AlCOY [R-3m]
functional: GGA-PBEsol
formation energy: -1.70 eV/atom

Hf4N [Pm-3m]
functional: MACE-MPA-0 (machine-learned potential)
formation energy: -0.74 eV/atom